Simulation summary

Crystal	Case	Functional	Remark	Result
isolated slab with 8 metal-atom layers built from bulk P21/c Hf0.5Zr0.5O2 in the (-101) orientation	plane-by-plane Hf/Zr ordering, uncovered surfaces	r2SCAN+rVV10	not checked against measurements	mean effective coordination number CN_eff for cation plane 1 from the top surface and its counterpart from the bottom surface 4.8; mean effective coordination number CN_eff for cation plane 2 from the top surface and its counterpart from the bottom surface 6.8; mean effective coordination number CN_eff for cation plane 3 from the top surface and its counterpart from the bottom surface 6.9; mean effective coordination number CN_eff for cation plane 4 from the top surface and its counterpart from the bottom surface 6.8
diffusion of the B interstitial or interstitialcy in bulk diamond-cubic Si	q = 0	PBEsol	not checked against measurements	migration energy 0.73 eV